formula  space group  case  method  remark  result
MgSc2HfO6  R3  neutral Sc interstitial, 40-atom cell  DFT (PBEsol)  doubtful: the moment doesn't fit the electron count, so bands are partly filled on this k-mesh  net spin magnetic moment per cell 0.691 μB; maximum local spin moment 0.076 μB
monoclinic Mg₆SSe₅  #12  -  optB86b-vdW  -  calculated lowest direct bandgap 2.038 eV
trigonal PbZnTe₂  #156  -  r2SCAN+D3(BJ)  -  E_form -0.31 eV per atom
Sb4SeTe5  P2/m  -  PET-OMat-S+D3(BJ) (machine-learned potential)  -  volume 30.9 Å^3/atom